First-principles data

- Pt₂PdSi₄ (R3̄m, no. 166): PBEsol volume 15.8 Å³ per atom
- Ni5SiSe2 (I4/mmm): rev-vdW-DF2 volume 14.1 Å³ per atom